First-principles data

At the HSE level, a La vacancy in hexagonal La2O3 (charge -2, spin 1/2, about Cs symmetry, nucleus: La with 7 O at 2.29 to 2.93 Å, 4.86 Å from the atom with the most spin) (remark: this charge is never the stable one; the state is in doubt; the isotropic part lacks core polarization) shows an A_iso(¹³⁹La) of 30.7 MHz and an anisotropic HF constant b of ¹³⁹La (defined by A∥ = a + 2b) of 14.5 MHz.